Te substituting for Cu in chalcopyrite CuBSe2 (space group I-42d) (1 in 10) was studied in r2SCAN0, where its calculated E$_{gap}$ (HOMO-LUMO) equals 1.836 eV, its total spin moment m$_s$ of the cell equals 1 μB and its maximum spin magnetic moment on a single atom equals 0.343 μB.
The (010) surface of Ba2PtSi (space group Amm2) (10.1 Å film) was studied in hybrid DFT (HSE06), where its calculated E$_g$ equals 0.00 eV.
Within DFT (r2SCAN), a ScCuSe$_2$(11-20) slab (space group P3m1) (d$_{slab}$ = 7.8 Å) is found to have an E$_{vac}$ − E$_{VBM}$ of 5.19 eV.
Within EAM (force field), Ta2Ti5WMo4 (space group I4/mmm) (remark: doubtful: the cell and its end members may not have kept one structure) is found to have an energy of mixing ΔE$_{mix}$ (reference states: TaW$_3$Mo$_2$ and TaTi$_3$Mo$_2$, both in space group P4/mmm) of 56.47 meV/atom.
Within DFT-PBEsol, a thin film exposing the (100) face of ZrPd$_2$Al$_5$ (about 10 Å thick, orientation given in the ordered crystal's axes, with indium in place of the outermost aluminum) is found to have a mean distance to the closest neighbouring atom of 2.614 angstrom, a separation of the outermost nuclei along the surface normal of 9.198 angstrom and a nearest-neighbour separation between a substitutional atom and the host film of 2.642 angstrom.
CeC$_3$O$_6$H$_3$ (space group R3m) was studied in OFR2, where its electronic DOS in a window of about ±0.4 eV centered on the Fermi energy equals 0.251 states/eV per atom, its spin polarization near E$_F$ equals 99.84 % and its maximum spin magnetic moment on a single atom equals 0.923 μB.
HfZrC (space group P3m1) was studied in DFT (r2SCAN), where its a-axis length equals 3.304 angstrom and its unit-cell edge length c equals 5.379 angstrom.
CaBiS$_2$Br (space group C2/m) was studied in hybrid DFT (HSE06), where its volume equals 27.8 Å³ per atom.